Calculated properties

We ran r2SCAN meta-GGA on the β-MoB(130) surface in Cmcm and found that its surface energy per unit area is 2.77 J/m2.
We ran DFT (PBEsol) on the (131) surface of NbNiB3 in Cmcm (no spin) and found that its surface energy per unit area is 2.17 J/m2.